The reaction O-SiH(NMe2)2* + O3 → O-SiH(NMe2)(NMeCH2-OOOH)* (oxidant's insertion; following O-H* + SiH(NMe2)3 → O-SiH(NMe2)2* + HNMe2; the grafted Si is bonded to one O of the surface) on α-cristobalite SiO₂(101) with 4.9 single Si-OH groups per nm² (1.63 nm² supercell) was studied in ωB97M-V//r2SCAN+rVV10 (remark: not checked against measurements; a higher saddle may lie on the way; one determinant describes ozone poorly; the saddle covers only a later part of the step; the saddle may be that of another motion), where its energy barrier measured from the start of the path equals -0.07 eV, its ETS − E(separated reactants) equals -1.66 eV, its ΔE‡_rev equals 0.95 eV and its overall activation energy, largest rise from any state to a later one equals 0.00 eV.